1. amorphous HfO2 with 6.7 OH per nm², reaction [C4H9S]* + Y(MeCp)3 → MeCp* + [C4H9S]Y(MeCp)2 (Y(MeCp)3 = tris(methylcyclopentadienyl)yttrium) at a full inhibitor layer of butanethiol (bound by BuSH + OH* → C4H9S* + H2O; 3.3 per nm²), less one molecule per cell,, 1.19 nm² cell: r²SCAN+rVV10 (remark: not checked against measurements; one patch of a glass that a learned potential made; the separated products may be too high) net reaction energy with reactants and products at infinite separation 1.83 eV